Simulation summary

| Crystal | Case | Method | Remark | Atomic s spin population ρs in the PAW sphere [electrons] | np↑ − np↓ within the atomic PAW sphere [electrons] | nd↑ − nd↓ in the atom's PAW sphere [electrons] |
|---|---|---|---|---|---|---|
| a-InGaZnO (In:Ga:Zn = 1:1:4) | Zn atom (neighbours O at 1.89, 2.01 and 2.46 Å; nearest metal Zn at 2.87 Å; 1.51 Å from the defect) with the most spin in its sphere at an O vacancy with one H 2.2 Å away (charge 0; as H on metal; the missing O was bonded to 4 Zn; the metals nearest to the vacant site are Zn at 1.5 Å, Zn at 2.3 Å, Zn at 2.9 Å, Zn at 3.1 Å and Zn at 3.2 Å) | LAK on r2SCAN geometries | a learned potential made the glass; it may ionize in a larger cell; this form is never the stable one in HSE06 | 0.130 | 0.065 | -0.005 |